Computed values

Formula	Space group	System	Functional	Theoretical minimum direct energy gap [eV]
Na₃Li₃TePo₂	Imm2	+0.75% uniaxial strain parallel to [001]	HISS+SOC	2.107